Computed values

crystal	space group	system	functional	result
In4N2PSb	Amm2	-	hybrid DFT (HSE06)	density of states within about 0.4 eV of the Fermi level 0.126 states/eV per atom
Fr2HCl	R-3m	(10-10) surface, 8.2 Å film	hybrid DFT (HSE06)	calculated smallest direct gap 2.620 eV